Simulation summary

VF2 (P42/mnm) by r2SCAN+rVV10//rev-vdW-DF2 (remark: not checked against measurements; has imaginary modes; open d shells are described poorly without a U) -> harmonic free energy of formation at 200 °C (from solid V and F2 gas at 1 bar) -2.798 eV/atom, harmonic free energy of formation at 300 °C (from solid V and F2 gas at 1 bar) -2.744 eV/atom, harmonic free energy of formation at 400 °C (from solid V and F2 gas at 1 bar) -2.690 eV/atom
Zr2P (Cmmm) by RPBE//rev-vdW-DF2 (remark: not checked against measurements) -> harmonic free energy of formation at 200 °C (from solid Zr and black phosphorus) -1.061 eV/atom, harmonic free energy of formation at 300 °C (from solid Zr and black phosphorus) -1.055 eV/atom, harmonic free energy of formation at 400 °C (from solid Zr and black phosphorus) -1.049 eV/atom
ScZn2 (P63/mmc) by rev-vdW-DF2 (remark: not checked against measurements) -> harmonic free energy of formation at 200 °C -0.340 eV/atom, harmonic free energy of formation at 300 °C -0.336 eV/atom, harmonic free energy of formation at 400 °C -0.333 eV/atom
HfBr3 (P63/mcm) by optB88-vdW//rev-vdW-DF2 (remark: not checked against measurements; has imaginary modes; open d shells are described poorly without a U) -> harmonic free energy of formation at 200 °C (from solid Hf and Br2 gas at 1 bar) -1.325 eV/atom, harmonic free energy of formation at 300 °C (from solid Hf and Br2 gas at 1 bar) -1.267 eV/atom, harmonic free energy of formation at 400 °C (from solid Hf and Br2 gas at 1 bar) -1.210 eV/atom
Hf2Al (I4/mcm) by optB88-vdW//rev-vdW-DF2 (remark: not checked against measurements) -> harmonic free energy of formation at 200 °C -0.244 eV/atom, harmonic free energy of formation at 300 °C -0.241 eV/atom, harmonic free energy of formation at 400 °C -0.239 eV/atom
Sc7Cl12 (R-3) by rev-vdW-DF2 (remark: not checked against measurements; has imaginary modes; its phonons are doubtful; open d shells are described poorly without a U) -> harmonic free energy of formation at 200 °C (from solid Sc and Cl2 gas at 1 bar) -1.708 eV/atom, harmonic free energy of formation at 300 °C (from solid Sc and Cl2 gas at 1 bar) -1.657 eV/atom, harmonic free energy of formation at 400 °C (from solid Sc and Cl2 gas at 1 bar) -1.606 eV/atom
Ru2Si3 (Pbcn) by rev-vdW-DF2 (remark: not checked against measurements) -> harmonic free energy of formation at 200 °C -0.580 eV/atom, harmonic free energy of formation at 300 °C -0.580 eV/atom, harmonic free energy of formation at 400 °C -0.579 eV/atom
Magnéli phase Ti5O9 by RPBE//rev-vdW-DF2 (remark: not checked against measurements; its phonons are doubtful; open d shells are described poorly without a U) -> harmonic free energy of formation at 200 °C (from solid Ti and O2 gas at 1 bar) -2.496 eV/atom, harmonic free energy of formation at 300 °C (from solid Ti and O2 gas at 1 bar) -2.437 eV/atom, harmonic free energy of formation at 400 °C (from solid Ti and O2 gas at 1 bar) -2.378 eV/atom
Ru5Si3 (Pbam) by rev-vdW-DF2 (remark: not checked against measurements) -> harmonic free energy of formation at 200 °C -0.415 eV/atom, harmonic free energy of formation at 300 °C -0.418 eV/atom, harmonic free energy of formation at 400 °C -0.421 eV/atom
Ni3N (P6322) by r2SCAN+rVV10//rev-vdW-DF2 (remark: not checked against measurements) -> harmonic free energy of formation at 200 °C (from solid Ni and N2 gas at 1 bar) 0.096 eV/atom, harmonic free energy of formation at 300 °C (from solid Ni and N2 gas at 1 bar) 0.116 eV/atom, harmonic free energy of formation at 400 °C (from solid Ni and N2 gas at 1 bar) 0.136 eV/atom
ScBr3 (R-3) by r2SCAN+rVV10//rev-vdW-DF2 (remark: not checked against measurements; has imaginary modes; counts from a magnetic state of an element, which rev-vdW-DF2 finds nonmagnetic) -> harmonic free energy of formation at 200 °C (from solid Sc and Br2 gas at 1 bar) -1.890 eV/atom, harmonic free energy of formation at 300 °C (from solid Sc and Br2 gas at 1 bar) -1.832 eV/atom, harmonic free energy of formation at 400 °C (from solid Sc and Br2 gas at 1 bar) -1.774 eV/atom
VZn3 (Pm-3m) by optB88-vdW//rev-vdW-DF2 (remark: not checked against measurements) -> harmonic free energy of formation at 200 °C -0.006 eV/atom, harmonic free energy of formation at 300 °C 0.003 eV/atom, harmonic free energy of formation at 400 °C 0.012 eV/atom
marcasite-type RuP2 by r2SCAN+rVV10//rev-vdW-DF2 (remark: not checked against measurements) -> harmonic free energy of formation at 200 °C (from solid Ru and black phosphorus) -0.673 eV/atom, harmonic free energy of formation at 300 °C (from solid Ru and black phosphorus) -0.667 eV/atom, harmonic free energy of formation at 400 °C (from solid Ru and black phosphorus) -0.661 eV/atom
PdF2 (Pbca) by r2SCAN+rVV10//rev-vdW-DF2 (remark: not checked against measurements; counts from a falsely ferromagnetic state of an element; open d shells are described poorly without a U) -> harmonic free energy of formation at 200 °C (from solid Pd and F2 gas at 1 bar) -1.180 eV/atom, harmonic free energy of formation at 300 °C (from solid Pd and F2 gas at 1 bar) -1.128 eV/atom, harmonic free energy of formation at 400 °C (from solid Pd and F2 gas at 1 bar) -1.077 eV/atom
beta1-NiZn (P4/mmm) by rev-vdW-DF2 (remark: not checked against measurements) -> harmonic free energy of formation at 200 °C -0.243 eV/atom, harmonic free energy of formation at 300 °C -0.239 eV/atom, harmonic free energy of formation at 400 °C -0.235 eV/atom
RhF3 (R-3c) by RPBE//rev-vdW-DF2 (remark: not checked against measurements) -> harmonic free energy of formation at 200 °C (from solid Rh and F2 gas at 1 bar) -1.081 eV/atom, harmonic free energy of formation at 300 °C (from solid Rh and F2 gas at 1 bar) -1.017 eV/atom, harmonic free energy of formation at 400 °C (from solid Rh and F2 gas at 1 bar) -0.954 eV/atom